Calculated properties

Within DFT (r2SCAN), Ac3Ta3N8 [P4/mbm] is found to have an atomic volume of 14.8 A^3/atom.